compound	symmetry	theory	remark	theoretical direct gap Eg,dir [eV]
Ge1 Se4 Sn3	R3m	WC	doubtful: the gap is so narrow that the bands may be crossed or inverted	0.109